gaseous AlMeI2, name: diiodo(methyl)aluminium by binary-encounter-Bethe (BEB) theory on G0W0 levels//ωB97X-D3(BJ) (remark: this method missed its lab check) => maximum total ionisation cross section by electron impact 17.2 Å²
amorphous In-Ga-Zn-O (In:Ga:Zn = 2:3:1), O atom (bonded to 1 In and 2 Ga at 1.84 to 2.07 Å), sample 7, generated by quenching, no defect introduced by LAK on r²SCAN geometries (remark: such values missed their lab check; a learned potential made the glass) => C_Q (e²qQ/h) of ¹⁷O 5.30 MHz